{"compound": "CrFeRuGe", "space_group": "F-43m", "method": "r2SCAN meta-GGA", "shear modulus μ [GPa]": 126, "Young's modulus [GPa]": 315, "Poisson's ratio": 0.25, "volumetric mass density [g/cm³]": 9.38, "bulk modulus [GPa]": 210, "universal anisotropic index": 0.18}
{"compound": "SnBiTlS3", "space_group": "P21/m, monoclinic", "method": "r²SCAN+rVV10", "Sn 5s PDOS per atom integrated over occupied states": 1.8, "occupied Sn 5s band centre relative to the VBM [eV]": -5.39, "Sn 5p PDOS per atom integrated over occupied states": 1.8, "S 3p PDOS per atom integrated over occupied states": 4.6, "occupied S 3p band centre relative to the VBM [eV]": -2.68}